Calculated properties

Within HSE06, a (101) thin film of Ca₃La₄ (~11 Å thick ({771} of the parent cubic lattice), outermost Ca replaced by Ba) is found to have a computed energy band gap of 0.00 eV. Within BEEF-vdW, the (100) surface of ScPd₂Cu in I4/mmm (8.0 Å thick layer) is found to have a computed energy band gap of 0.00 eV.